Calculated properties

Crystal & Symmetry & System & Method & Remark & Result \\
\hline
MgO & Fm$\bar{3}$m, #225 & lithium–gallium defect pair ($\mathrm{Li_{Mg}}$–$\mathrm{Ga_{Mg}}$), charge -1, spin 1/2, about C2v symmetry, nucleus: Mg with 6 O at 2.02 to 2.11 Å, 4.36 Å from the atom with the most spin, mean of 2 alike & HSE06 hybrid DFT & this charge is never the stable one; the isotropic part lacks core polarization & isotropic HFCC of magnesium-25 -7.62 MHz; anisotropic ²⁵Mg hyperfine coupling constant b (A∥ = a + 2b) -0.34 MHz \\
cleavage of the Si–Si bond in the Si cluster model Si(SiH$_3$)F$_2$-SiH$_3$ by aqueous HF$_2$⁻ & - & no further explicit waters, etchant at 1 mol/L, associative path & B3LYP-D4/C-PCM & this method missed its lab check; with so few waters the barrier may be far off & ΔG at 25 °C from the lower to the upper of the two points defining the ωB97M-V barrier 77.7 kJ/mol \\
CuBr(110) surface & - & reaction Cu(NH3)* + Br* → Cu vacancy + CuBr(NH3)(g) at a top Cu atom (originally bonded to 3 Br), simulation cell with a 1.78 nm² cross-section parallel to the surface & HSE06-D3(BJ)//r2SCAN+rVV10 & not checked against measurements; the whole slab distorted, so it may not be the real surface & energy to desorb the etch product 2.24 eV \\
rutile (TiO$_2$) & - & platinum replacing titanium ($\mathrm{Pt_{Ti}}$), charge +1, spin 1/2, about C1 symmetry, nucleus: O with 1 Pt at 1.97 Å and 2 Ti at 1.98 Å, 2.76 Å from the atom with the most spin & r2SCAN on HSE06 geometries & - & ¹⁷O quadrupole coupling constant -6.62 MHz; net spin within the atom's Voronoi cell 0.035 electrons \\
amorphous In-Ga-Zn oxide (In:Ga:Zn = 4:1:1) & - & In atom (bonded to 5 O; 3.09 Å from the defect) at interstitial H (charge +1; as a hydroxyl; nearest metals In at 2.6 Å, In at 2.7 Å, In at 2.7 Å, In at 3.0 Å and In at 3.1 Å) & HSE06 on r2SCAN geometries & such values missed their lab check, which had only other elements; a learned potential made the glass & ¹¹⁵In quadrupole coupling C_Q (eQV_zz/h) 370 MHz \\
bare monoclinic-phase HfO$_2$ (001) substrate & - & surface Hf atom (bonded to 6 O, and to Cl of the adsorbate; 1.1 Å below the adsorbate-free surface's top heavy atom; one of 2 alike) beside intact adsorbed AlCl3, adsorbate coverage of 0.95 per nm² & r2SCAN on r2SCAN+rVV10 geometries & the surface is metastable, as it has a lower form; at best metastable, as a reacted form is lower & Hf Bader charge (ground state) 2.61 e; final-state Bader charge of Hf, including the core-hole charge 2.74 e \\
amorphous-phase Ga$_2$O$_3$ & - & O atom (neighbours Ga at 1.86 Å (which has 4 O), Ga at 1.87 Å (4 O), Ga at 1.92 Å (4 O); 2.07 Å from the defect) at an O vacancy (charge +2; the missing O was bonded to 3 Ga; nearest metals Ga at 2.1 Å, Ga at 2.2 Å, Ga at 3.0 Å, Ga at 3.1 Å and Ga at 3.3 Å) & r2SCAN with a full core hole & such values missed their lab check; a learned potential made the glass & chemical shift of the O K absorption edge onset vs. the same atom with the defect absent 0.46 eV; O K-edge XANES centroid shift (same atom, with defect minus without) -0.29 eV \\
homogeneous gas-phase reaction of the Zr(N(CH$_3$)$_2$)4 precursor with Si$_2$H$_6$ (silylated product Zr(N(CH$_3$)$_2$)3(SiH$_3$), byproduct SiH$_3$N(CH$_3$)$_2$) & - & - & ωB97M-V//ωB97X-D3(BJ) & - & quantum tunnelling correction factor at 100 °C from the Eckart model for the highest transition state 1; quantum tunnelling correction factor at 200 °C from the Eckart model for the highest transition state 1; quantum tunnelling correction factor at 300 °C from the Eckart model for the highest transition state 1; quantum tunnelling correction factor at 400 °C from the Eckart model for the highest transition state 1 \\